Ba2Ag4InSn3 [No. 115] was studied in HSE03, where its theoretical Eg equals 0.0 eV.
Within r²SCAN, Cd4ZnHgSe5Te [No. 8] (-3% uniaxial strain along [001]) is found to have a theoretical Eg of 0.6 eV.
Within HSE06, LaGdNi4Ga2 [No. 187] (at 12 GPa) is found to have a theoretical Eg of 0.0 eV.
In experiments on unstrained NbIr (phase not stated), the band gap is 0 eV (a metal, no gap). L10 NbIr (-2% uniaxial strain along [001]) was studied in HSEsol, where its theoretical Eg equals 0.0 eV.
Within r²SCAN, Rh4CuZnGa2 [P4/mmm] (P4/mmm order with 100% unlike pairs) is found to have a theoretical Eg of 0.0 eV.
Measurements on unstrained V3Pd (A15, Pm-3n) find a band gap of 0 eV (a metal, no gap). Within r2SCAN+D3(BJ), A15 V3Pd [Pm-3n] (+1.12% shear strain between [001] and [110]) is found to have a theoretical Eg of 0.0 eV.
Within MN12-SX, Mg3LiAg2 [No. 123] is found to have a theoretical Eg of 0.0 eV.
K2MgCl2I2 [No. 139] (at 2 GPa) was studied in LMBJ, where its theoretical Eg equals 5.2 eV.
C10H18Br2N4S2Sn [No. 2] was studied in r2SCAN+D3(BJ), where its theoretical Eg equals 3.8 eV.
Within PBEsol, Li2MgY3S6 [No. 12] (+2.25% shear strain between [001] and [010]) is found to have a theoretical Eg of 0.0 eV.
Within PBEsol, MgNiPI [No. 25] is found to have a theoretical Eg of 0.0 eV.
InB4P2As3 [Imm2] was studied in vdW-DF, where its theoretical Eg equals 0.0 eV.